First-principles data

BaK$_{4}$Br$_{6}$ (Cmcm) was studied in r2SCAN+rVV10, where its formation energy equals -2.11 eV per atom.

In the lab, ZnN6 (phase not stated) shows a formation enthalpy of 52 kcal/mol (298.15 K). ZnN$_{6}$ (C2) was studied in r2SCAN meta-GGA, where its formation energy equals 0.40 eV per atom.